compound & space group & system & functional & result \\
\hline
Cu$_2$PtNi$_5$Fe$_4$ & I4/mmm & - & GGA-PBEsol & volume 11.2 Å³ per atom \\
Ba4SO3 & Cmce & - & SevenNet-l3i5 (machine-learned potential) & bulk modulus 51 GPa \\
Ca2RuSi2 & C2/m & - & r²SCAN & lattice constant a 10.86 Å; lattice constant b 4.299 Å; lattice constant c 10.31 Å \\
D022 Ni$_3$Ta & - & (100) facet, 5.4 Å film & r²SCAN & work function 4.55 eV \\
Al$_3$Au$_4$Sr$_2$Ge & P$\bar{4}$m2 & point defect As$_{Ge}$, 1 in 4 & AM05 & density of states within about 0.4 eV of the Fermi level 0.429 states/eV per atom \\
Ga$_2$InTe$_4$ & I$\bar{4}$2m & - & r2SCAN+SOC & density of states within about 0.2 eV of the Fermi level 0.344 states/eV per atom \\
TiCo & Immm & - & vdW-DF2 & density of states within about 0.4 eV of the Fermi level 0.650 states/eV per atom \\
GeScGaTe$_4$ & I$\bar{4}$ & - & optB88-vdW & calculated band gap 0.22 eV \\
RuNiSi & Pnma & - & HSE & energy of formation -0.59 eV per atom \\
ZnCd$_3$STe$_3$ & R3m & - & GGA-PBEsol & energy of formation -0.42 eV per atom \\
Sn$_2$GeSi & Ama2 & (100) facet, 8.5 Å film, hydrogen-capped & GGA-PBEsol & surface energy relative to the bulk and H2 molecules 0.216 J/m² \\
rock-salt ScS & Fm-3m & Li substituting for Sc, 25% Li & MS2 & density of states within about 0.4 eV of the Fermi level 0.263 states/eV per atom \\